Calculated properties

crystal; system; functional; remark; result
Zr adatom on Cu(100); -; RPBE; the same calculation in r2SCAN+rVV10 missed its lab check on barriers; "hopping diffusion barrier in the easiest direction 0.436 eV; barrier for exchange with a surface atom 0.494 eV"
bare amorphous Al2O3 substrate; "Cl atom (bonded to Ti, and to Al of the surface; one of 2 alike) of intact adsorbed TiCl4, coverage 0.90 × 10¹⁴ cm⁻²"; PBEsol ΔSCF on r2SCAN+rVV10 geometries; "its lab check passed, but had no case like this; one small patch, and a learned potential made the glass; at best metastable, as a reacted form is lower"; core-level Cl 2p3/2 binding energy (from the vacuum level of the adsorbate-free surface, calibrated to one measured line) 205.29 eV
amorphous Y2Si2O7; one H2 molecule; rev-vdW-DF2 on r2SCAN+rVV10 geometries; "not checked against measurements; a learned potential made the glass"; solution energy at the lowest site (from the free gas, negative if bound, median over 5 cells) -0.05 eV
homogeneous gas-phase protolytic reaction between In(CH3)Cl2 and HCl producing InCl3 and CH4; -; PW6B95-D3(BJ)//ωB97X-D3(BJ); -; reaction enthalpy at 298 K -105.5 kJ/mol
polar orthorhombic (Pca21) Hf0.5Zr0.5O2 with Sc on 3.12% of the cation sites and H on 1.56% of the anion sites; stress-free, one quasi-random Zr16Hf15ScO63H cell; DFT-HSE06; not checked against measurements; "lattice constant a 5.251 Å; lattice constant b 5.044 Å; lattice constant c 5.074 Å"
amorphous indium gallium zinc oxide with an atomic ratio of In:Ga:Zn = 1:3:2; "O atom (bonded to 2 Ga and 1 Zn; 3.40 Å from the defect) at an O vacancy (charge 0; the missing O was bonded to 1 In and 2 Zn; nearest metals Zn at 1.8 Å, In at 1.8 Å, Zn at 1.8 Å, In at 3.4 Å and In at 3.4 Å)"; LAK on r2SCAN geometries; "such values missed their lab check; a learned potential made the glass"; quadrupole coupling C_Q of ¹⁷O 4.64 MHz
second transition state in the aqueous cleavage of the Si-O bond of Si(CH3)2(OH)-OSi(OH)3 (a cluster model of a low-k organosilicate) by HO2⁻ (keeping its O-O bond); "3 further explicit waters, etchant at 1 mol/L, associative path; at this point: Si-O breaks"; ωB97M-V/SMD//B3LYP-D4; -; "Si-O Wiberg bond order (bond to the leaving group) 0.17; intrinsic atomic orbital charge on the central Si 1.67 e; intrinsic atomic orbital charge on the leaving O -1.04 e"
fluorite CaF2; H_i, net spin moment: 0 μB for charge +1, 1 μB for charge 0; HISS; "one charge is never the lowest (negative U); such values missed their lab check"; relaxation energy (charge +1, from the geometry of charge 0) 6.48 eV